Compound, Symmetry, Functional, Result
K2In3, I4/mmm, r2SCAN, average Bader charge of K 0.75 e; average Bader charge of In -0.50 e
Ba5Re3O15F, P63cm, r2SCAN, average Bader charge of Ba 1.68 e; average Bader charge of Re 2.97 e; average Bader charge of O -1.10 e; average Bader charge of F -0.87 e
monoclinic MnNi2PdPt, P2_1/m, r2SCAN, average Bader charge of Mn 0.88 e; average Bader charge of Ni 0.12 e; average Bader charge of Pd -0.34 e; average Bader charge of Pt -0.78 e
orthorhombic CaIn2Pd5, Immm, r2SCAN, average Bader charge of Ca 1.36 e; average Bader charge of Pd -0.54 e; average Bader charge of In 0.67 e
tetragonal AgCFeY2, P4/mmm, r2SCAN, average Bader charge of Y 1.69 e; average Bader charge of Fe -0.04 e; average Bader charge of Ag -1.47 e; average Bader charge of C -1.88 e
monoclinic Br2CdO2Sr2, C2/m, r2SCAN, average Bader charge of Sr 1.60 e; average Bader charge of Cd 1.10 e; average Bader charge of O -1.35 e; average Bader charge of Br -0.80 e
orthorhombic ordered W0.25Mo0.75, Cmcm, r2SCAN, average Bader charge of W -0.15 e; average Bader charge of Mo 0.05 e
orthorhombic ordered Mg1.5Zn1.5Au, Cmcm, r2SCAN, average Bader charge of Mg 1.56 e; average Bader charge of Au -1.73 e; average Bader charge of Zn -0.41 e
NiZr2Se4, C2/m, r2SCAN, average Bader charge of Ni 0.49 e; average Bader charge of Zr 1.85 e; average Bader charge of Se -1.05 e
tetragonal As2BaCu2, P4/nmm, r2SCAN, average Bader charge of Ba 1.28 e; average Bader charge of Cu 0.11 e; average Bader charge of As -0.75 e
monoclinic Sb3Sc4, C2/m, r2SCAN, average Bader charge of Sc 1.39 e; average Bader charge of Sb -1.85 e
tetragonal Ge3NbTa4, I4/mcm, r2SCAN, average Bader charge of Ta 0.72 e; average Bader charge of Nb 0.68 e; average Bader charge of Ge -1.19 e
tetragonal CuTiZr, I4mm, r2SCAN, average Bader charge of Zr 0.44 e; average Bader charge of Ti 0.82 e; average Bader charge of Cu -1.27 e
hexagonal Ge2Mn3Sc3Si, P-62m, r2SCAN, average Bader charge of Sc 1.52 e; average Bader charge of Mn 0.15 e; average Bader charge of Ge -1.78 e; average Bader charge of Si -1.45 e
C4H12Cu2F4N2O4, C2/c, r2SCAN+rVV10, average Bader charge of N -1.29 e; average Bader charge of H 0.48 e; average Bader charge of Cu 1.33 e; average Bader charge of C 0.55 e; average Bader charge of O -1.24 e; average Bader charge of F -0.76 e
UNF, P4/nmm, r2SCAN, average Bader charge of U 2.40 e; average Bader charge of N -1.57 e; average Bader charge of F -0.83 e